Calculated properties

We ran PBE0 on ZnF₂ (No. 154) and found that its formation energy is -2.40 eV atom⁻¹. In the lab, ZnF2 (P42/mnm) shows a formation enthalpy of -764.4 kJ/mol (298 K, fluorine bomb calorimetry).
When Ba₂CdSi₂O₇ (No. 113) is calculated with r2SCAN meta-GGA, the formation energy is -2.92 eV atom⁻¹.
We ran DFT (PBEsol) on Ti₂MoZn (No. 225) and found that its formation energy is -0.16 eV atom⁻¹.
When alpha-Bi₂O₃ is calculated with DFT (PBE), the formation energy is -1.19 eV atom⁻¹. In experiments on Bi2O3 (P21/c), the formation enthalpy is -577 kJ/mol (298 K).
When double perovskite La₂CuRuO₆ is calculated with r2SCAN meta-GGA, the formation energy is -2.41 eV atom⁻¹.
We ran r2SCAN meta-GGA on TmNi2Sn (P63/mmc) and found that its formation energy is -0.50 eV atom⁻¹.
We ran r2SCAN meta-GGA on CsSCN (No. 8) and found that its formation energy is -0.53 eV atom⁻¹. Measurements on CsSCN (Pnma) find a formation enthalpy of -50 kcal/mol (298 K, thiocyanate).
When LaTaO4 (Pmma) is calculated with HSE06 hybrid DFT, the formation energy is -3.17 eV atom⁻¹.
When Cs₂NaBiI₆ (No. 87) is calculated with r2SCAN meta-GGA, the formation energy is -1.24 eV atom⁻¹.
When SrCaNCl (No. 74) is calculated with r²SCAN+rVV10, the formation energy is -1.75 eV atom⁻¹.
We ran r2SCAN meta-GGA on LiTlO₂ (No. 26) and found that its formation energy is -1.24 eV atom⁻¹.
We ran r2SCAN meta-GGA on Ra3Bi4O12 (Im-3m) and found that its formation energy is -1.68 eV atom⁻¹.
We ran r2SCAN meta-GGA on AgBS₃ (No. 33) and found that its formation energy is -0.31 eV atom⁻¹.
When half-Heusler TiIrAs is calculated with r2SCAN meta-GGA, the formation energy is -0.97 eV atom⁻¹.
We ran r2SCAN meta-GGA on MgV₇O₈ (No. 12) and found that its formation energy is -2.31 eV atom⁻¹.
We ran r2SCAN meta-GGA on Na2ZrF6 (Fddd) and found that its formation energy is -3.61 eV atom⁻¹.